Calculated properties

With r2SCAN, we obtain for orthorhombic RbLiNp₂S₄ in Cmcm a hole mass (along a) of 1.2 m_e and a hole mass (along b) of 23 m_e. Calculations on tetragonal Ta₂FeNiSn₂ in I4̄2d with r2SCAN shifted to the HSE06 gap yield a refractive index at long wavelengths of 4.47, an electronic permittivity of 20.0, a refractive index at 589 nm of 6.84, a birefringence at long wavelengths of 0.045, a birefringence at 589 nm of 0.155 and an onset of direct absorption at 1 per μm of 1.61 eV.